Simulation summary

Within DFT-r2SCAN, FeNiRh3Sn in I4/mmm, No. 139 is found to have an average volume per atom of 14.1 A^3/atom.